Crystal; Space group; Case; Theory; Computed largest gap near E_F [eV]; Computed energy gap between occupied and unoccupied states [eV]
Ti₂LaKO₆; Amm2, no. 38; calcium at the lanthanum position, 1 out of 4; BLYP; 2.013; 0.000